Simulation summary

According to r²SCAN, orthorhombic BaCo2O4 (Ama2, no. 40) has a magnetic moment per atom of 0.00 Bohr magnetons per atom.